First-principles data

Formula & Symmetry & Functional & Net magnetic moment [μB/atom] \\
\hline
Fe4Ni15Pt & P4/mmm & r2SCAN & 1.18 \\
MnFe2 & I4/mmm & r2SCAN & 0.00 \\